PdPtCo2Si2 in P4mm, tetragonal was studied in HSE06, where its volume equals 12.4 Å³ per atom.
Within optB88-vdW, Sn2Ag2Ba in I4/mmm, tetragonal (ε_biax = +1.5% in the (100) plane) is found to have a mean density of states in a window of roughly ±0.2 eV centred on EF of 0.392 states/eV per atom, an E_strain of 3.576 meV per atom and a mean in-plane normal stress in the tension-positive convention of 1.257 GPa.